{"formula": "C3S", "sg": "P-43m", "xc": "rigid-ion Morse (force field)", "polycrystalline longitudinal sound velocity [km/s]": 6.978, "aggregate shear-wave velocity VS [km/s]": 3.397, "Debye temperature ΘD from the average sound velocity [K]": 471.9}
{"formula": "In2 Mn1", "sg": "P4/mmm", "xc": "HSE", "average volume per atom [A^3/atom]": 24.1}